Task: estimate the DFT-PBE result for the (1 1 0) surface of CsCl-type ScAg (14.4 Å thick film).
Answer: density of states within about 0.2 eV of the Fermi level 1.012 states/eV per atom

Q: What does revPBE give for TiV$_3$Al$_2$C$_2$ (titanium vanadium aluminum carbide) (space group P3m1, no. 156)?
A: The density of states within about 0.4 eV of the Fermi level is 0.509 states/eV per atom.

Q: What does DFT-PBE give for the (11$\bar{2}$0) surface of GaAl$_3$N$_4$ (gallium aluminum nitride) (space group R$\bar{3}$m, no. 166) (7.3 Å thick film)?
A: The surface energy is 2.71 J/m².

Q: What does DFT-HSE06 give for Ag$_2$Cr$_3$Se$_4$S$_2$Te (space group P3, no. 143)?
A: The calculated band gap is 0.00 eV.

Q: What does DFT-PBEsol give for Fe3W (space group Fm-3m)?
A: The Drude plasma energy (mean over directions) is 4.374 eV, the resistivity times mean free path, ρλ (mean over directions) is 8.015 10⁻¹⁶ Ω m², the energy of mixing from W and Fe in the Im-3m structure is 33.65 meV/atom, the Poisson's ratio (Hill average) is 0.355, the longitudinal speed of sound in a polycrystal is 5.365 km/s and the transverse speed of sound in a polycrystal is 2.541 km/s.

Q: What does DFT-PBEsol give for a neutral Al interstitial in Al4PAs3 (space group Amm2) (64-atom cell, from the pure elements)?
A: The formation energy is 2.86 eV.

Task: estimate the PBEsol+D3(BJ) result for the (1 1 0) surface of zinc-blende ZnS (17.0 Å thick film).
Answer: calculated smallest direct gap 2.256 eV
When bulk ZnS (zincblende, F-43m) is measured, the band gap is 3.68 eV (300 K).

Task: estimate the DFT-PBE result for the (001) surface of Al2Cu (space group Immm) (12.4 Å film) (remark: doubtful: it includes the strain energy of another functional's geometry).
Answer: surface energy 0.95 J/m²

Q: What does revPBE give for the (0 0 1) surface of orthorhombic Mo$_2$C (5.2 Å thick film) (remark: doubtful: it includes the strain energy of another functional's geometry)?
A: The surface energy is 2.76 J/m².

Q: What does DFT-PBE give for the (001) surface of W2GeSi3 (space group Imma) (8.0 Å film)?
A: The work function is 4.39 eV.

Q: What does DFT-PBEsol give for Bi2TeSe (space group R-3m)?
A: The density of states within about 0.2 eV of the Fermi level is 0.523 states/eV per atom.

Task: estimate the SevenNet-l3i5+D3(BJ) (machine-learned potential) result for Sb$_4$Se$_3$Te$_3$ (space group C2/m, no. 12).
Answer: bulk modulus 34 GPa